Computed values

formula & symmetry & theory & remark & formation energy [eV/atom] \\
\hline
CeCu₂In & Fm3̄m & HSE06 hybrid DFT & doubtful: it includes the strain energy of another functional's geometry & -0.52 \\
BeCd2SeTe2 & Imm2 & PET-OMat-S (machine-learned potential) & - & -0.44 \\
Zr$_{3}$Ti$_{3}$Ge$_{2}$P & P-62m, No. 189 & mBEEF & - & -0.97 \\
B$_{4}$AsP$_{3}$ & P-43m, No. 215 & r2SCAN meta-GGA & - & -0.38 \\
BaNi$_{2}$Ge & P6$_{3}$/mmc, No. 194 & BEEF-vdW & doubtful: it includes the strain energy of another functional's geometry & -0.37 \\
Cu$_{2}$ZnSiS$_{3}$Se & Ama2, No. 40 & vdW-DF3-opt1 & doubtful: it includes the strain energy of another functional's geometry & -0.58 \\
GeSbSe$_{3}$ & R-3, No. 148 & HSE06+D3(BJ) & - & -0.27 \\
Rh$_{2}$In$_{2}$Sn & P-3m1, No. 164 & DFT-LDA & doubtful: it includes the strain energy of another functional's geometry & -0.43 \\
Ti4Mn2Rh4Au2AlGa3 & Fmm2 & r²SCAN+rVV10 & - & -0.64 \\
CuNiAl$_{4}$Ru$_{4}$ & P4/m, No. 83 & MS-PBEl & - & -0.50 \\
Si8Ge5CSn2 & Pm & PET-OMat-S (machine-learned potential) & - & 0.23 \\
Bi5SbSe3Te6 & Cm & rev-vdW-DF2 & doubtful: it includes the strain energy of another functional's geometry & -0.26 \\
Ba$_{4}$Pd$_{8}$As$_{4}$Bi$_{3}$Sb & Amm2, No. 38 & MS-PBEl & doubtful: it includes the strain energy of another functional's geometry & -0.76 \\
ZrMo$_{2}$Se$_{6}$ & P-31c, No. 163 & rev-vdW-DF2 & - & -0.71 \\
ScNbO$_{4}$ & C2/m, No. 12 & MACE-MPA-0 (machine-learned potential) & - & -3.19 \\
Ca2PtRhSi2 & P21/m & TM & doubtful: it includes the strain energy of another functional's geometry & -0.82 \\